First-principles data

| Crystal | Space group | Case | Method | Remark | Result |
|---|---|---|---|---|---|
| SnPbGe2 | P3m1 | - | r²SCAN | - | density of states within about 0.2 eV of the Fermi level 0.072 states/eV per atom |
| N5 Ti2 V1 Zr2 | R-3m, No. 166 | ε_biax = +0.8% in the (0001) plane | LDA | - | density of states within about 0.2 eV of the Fermi level 0.487 states/eV per atom |
| Co1 Cu2 Ni3 Sn2 | Pm, No. 6 | ε_biax = +0.8% in the (010) plane | GGA-PBEsol | - | density of states within about 0.2 eV of the Fermi level 0.719 states/eV per atom; spin polarisation near the Fermi level -12.84 %; energy relative to the unstrained cell 1.270 meV/atom; mean in-plane stress, positive in tension 2.048 GPa |
| Co2 Ni1 Ti1 | P4/mmm, No. 123 | ε_biax = -0.8% in the (100) plane | GGA-PBEsol | - | density of states within about 0.2 eV of the Fermi level 0.971 states/eV per atom; mean Fermi velocity 2.354 10⁵ m/s; spin polarisation near the Fermi level -47.39 %; largest spin moment on one atom 0.876 μB; energy relative to the unstrained cell 1.479 meV/atom; mean in-plane stress, positive in tension -2.221 GPa |
| Fe1 Mn1 Ni1 Pt1 | Pmmm, No. 47 | +2.4% equibiaxial strain in (010), other strain components zero | WC | - | density of states within about 0.2 eV of the Fermi level 1.062 states/eV per atom; mean Fermi velocity 2.934 10⁵ m/s; spin polarisation near the Fermi level -52.06 %; largest spin moment on one atom 3.412 μB |
| S3 Se1 Sn1 V1 | P3m1, No. 156 | - | GGA-PBE | - | density of states within about 0.2 eV of the Fermi level 0.269 states/eV per atom; spin polarisation near the Fermi level 87.06 %; largest spin moment on one atom 1.444 μB |
| 1T-platinum diselenide | P-3m1, No. 164 | ε_biax = +0.5% in the (0001) plane | GGA-PBE | - | density of states within about 0.2 eV of the Fermi level 0.231 states/eV per atom; mean Fermi velocity 4.806 10⁵ m/s |
| L11 PtCu | - | - | GGA-PBE | - | density of states within about 0.2 eV of the Fermi level 0.415 states/eV per atom; mean Fermi velocity 7.601 10⁵ m/s |
| CsCl-type MgY | - | - | GGA-PBE | - | density of states within about 0.2 eV of the Fermi level 1.252 states/eV per atom; mean Fermi velocity 2.993 10⁵ m/s |
| L12 ScPd3 | - | - | GGA-PBEsol | - | density of states within about 0.2 eV of the Fermi level 0.666 states/eV per atom |
| AgAu2 | Cmcm | -0.5% biaxial strain in the (001) plane | vdW-DF2 | - | density of states within about 0.2 eV of the Fermi level 0.274 states/eV per atom |
| Ge1 Hf1 Si1 V1 | Pmm2, No. 25 | - | r²SCAN | - | density of states within about 0.2 eV of the Fermi level 0.613 states/eV per atom |
| Pb3 Si5 | Amm2, No. 38 | using the Sn3Si5 cell parameters | GGA-PBE | - | density of states within about 0.2 eV of the Fermi level 0.199 states/eV per atom |
| ordered Hf0.75Zr0.25C | R-3m, No. 166 | uniaxial strain ε = -1.5% along [0001] | AM05 | - | density of states within about 0.2 eV of the Fermi level 0.144 states/eV per atom |
| cubic perovskite BaMoO3 | Pm-3m | - | r²SCAN | - | density of states within about 0.2 eV of the Fermi level 0.381 states/eV per atom |
| titanium disulfide (TiS2) | P-3m1, No. 164 | - | GGA-PBEsol | doubtful | density of states within about 0.2 eV of the Fermi level 0.196 states/eV per atom |